Computed values

compound  symmetry  system  theory  remark  result
Co3Cu6TiZr2  #69  +0.8% biaxial strain in the (001) plane  HSE06 hybrid DFT  -  calculated energy band gap 0.00 eV
Br4Cl2Cs2S  #139  -  HSE06 hybrid DFT  -  calculated lowest direct band-gap energy E_dir 2.841 eV; directional harmonic mean hole mass ⟨1/mh*⟩⁻¹ 1.730 m0
Li6TaBiO8  Fmm2  -  evGW0@r2SCAN  -  calculated lowest direct band-gap energy E_dir 4.896 eV
N3PSi2  #4  on the lattice of Ge2PN3  DFT (PBEsol)  -  directional harmonic mean hole mass ⟨1/mh*⟩⁻¹ 0.704 m0; optical transition energy (median) 5.091 eV
NbWMo2Si2Ge6  Imm2  -  v2-sregTM  -  mean density of states in a window of roughly ±0.4 eV centred on EF 0.291 states/eV per atom
Co5Fe3Mn2  #123  -  AM05  doubtful: it includes the strain energy of another functional's geometry  heat of formation 0.03 eV atom⁻¹
Sc3Pd2Cu  P-3m1  on the lattice of Sc3Au2Cu  HSE06 hybrid DFT  -  mean density of states in a window of roughly ±0.4 eV centred on EF 0.561 states/eV per atom
SnW3  #223  -  LDA (VWN)  -  mean density of states in a window of roughly ±0.2 eV centred on EF 0.549 states/eV per atom
C12O12Ru4S4  #217  at 3 GPa  rVV10  doubtful  directional harmonic mean hole mass ⟨1/mh*⟩⁻¹ 4.002 m0
IrNb  #62  -  vdW-DF-cx  -  mean density of states in a window of roughly ±0.4 eV centred on EF 0.740 states/eV per atom
Cr2Ni2PdPt  #123  -  PET-OMat-S (machine-learned potential)  not the ground state  lowest ω_opt(Γ) (< 0 if imaginary) 80.48 cm⁻¹
As2AuNa5  #166  -  r2SCAN meta-GGA  -  calculated energy band gap 0.70 eV
As2GeMg2P2Si  #1  P1 order with 58% unlike pairs  PBEsol+D3(BJ)  -  directional harmonic mean hole mass ⟨1/mh*⟩⁻¹ 0.284 m0
SnSc6Te10  R-3m  +3% biaxial strain in the (0001) plane  HSE06+D3  -  strain along the (0001) plane normal -1.806 %
As4Ga4HgS  #160  +2.4% biaxial strain in the (10-10) plane  r2SCAN meta-GGA  -  calculated energy band gap 0.27 eV
Mo2SSe3  #156  +1.5% biaxial strain in the (0001) plane  r2SCAN+D3(BJ)  -  lowest ω_opt(Γ) (< 0 if imaginary) 27.03 cm⁻¹
Fe2NS3  #9  -  BEEF-vdW  doubtful: it includes the strain energy of another functional's geometry  total energy with respect to the Pm-ordered phase -36.55 meV/atom
Pd2NiSi4  C2/m  +1.6% uniaxial strain along [100]  DFT-LDA  -  mean density of states in a window of roughly ±0.2 eV centred on EF 0.342 states/eV per atom
Sc2AuAl4Ge2  I4/mmm  -  PET-OMat-S (machine-learned potential)  -  heat of formation -0.41 eV atom⁻¹
CNNbW  #156  at 3 GPa  WC  -  mean density of states in a window of roughly ±0.2 eV centred on EF 0.448 states/eV per atom
C24H12Cl4N4O2S8  P-1  at 1.5 GPa  r2SCAN+D3(BJ)  -  distance from sulfur to the furthest atom in its first coordination sphere 1.742 Å; ΔV/V0 -7.480 %
NaNbTe2  P-6m2  -  r2SCAN meta-GGA  -  CBM effective mass 0.50 m0
Cd6S4SeTe  #8  -  r2SCAN meta-GGA  -  directional harmonic mean hole mass ⟨1/mh*⟩⁻¹ 0.339 m0
Co2Fe7  #164  -  SOGGA11  -  volume per atom 12.2 A^3/atom
Cl6Tc  #162  -  BEEF-vdW  -  mean density of states in a window of roughly ±0.2 eV centred on EF 0.687 states/eV per atom; spin polarization near the Fermi level 98.65 %; largest on-site spin moment 0.913 Bohr magnetons
AsFe2Ni9  #123  at 2.5 GPa  DFT (PBEsol)  -  mean density of states in a window of roughly ±0.4 eV centred on EF 0.896 states/eV per atom; spin polarization near the Fermi level -45.57 %; largest on-site spin moment 2.858 Bohr magnetons; magnetocrystalline anisotropy energy E_MCA (positive favors an easy axis) 0.006 meV/atom; MAE per unit volume (positive for easy-axis anisotropy) 0.094 MJ/m³; orbital moment m_orb of the most strongly magnetic element 0.052 Bohr magnetons
beta-Ca3N2  -  -  DFT (PBEsol)  -  elastic modulus C33 122.3 GPa; elastic modulus C44 40.42 GPa; VRH Poisson's ratio 0.278; vL (polycrystal) 6.866 km/s; transverse sound velocity vt of the polycrystalline aggregate 3.805 km/s; θD from elastic constants 483.3 K
C6H9N3S2  #4  at 0.5 GPa  rVV10  -  unit-cell edge length a 5.984 Å; unit-cell parameter b 7.101 Å; cell parameter along the c axis 10.24 Å; ρ 1.430 g/cm³; nearest-neighbor distance averaged over all atoms 1.186 Å; distance from carbon to the closest atom in its first coordination shell 1.084 Å
C5H8NO3PS  #14  -  rVV10  doubtful  directional harmonic mean hole mass ⟨1/mh*⟩⁻¹ 5.112 m0
K2SnF6  Fm-3m  on the lattice of Tl2SnF6  DFT (PBEsol)  doubtful  directional harmonic mean hole mass ⟨1/mh*⟩⁻¹ 4.742 m0
Ag3Br8Cu  #166  -  OFR2  -  calculated energy band gap 0.00 eV
S4Sb4Si3Sn  #1  -  rev-vdW-DF2  -  CBM effective mass 0.28 m0